Simulation summary

When off-center N_Pd in PdAl (space group P2_13) is calculated with r2SCAN + defect scattering theory (remark: not checked against measurements; a host atom left its site as it relaxed), the Δρ0/c in the dilute limit is 63.2 μΩ cm per at.%. We ran RPBE + defect scattering theory on the Al_Hf defect in Al3Hf (space group I4/mmm) (D0₂₂ phase) (remark: not checked against measurements) and found that its direction-averaged residual resistivity per atomic percent in the dilute limit is 26.5 μΩ cm per at.%.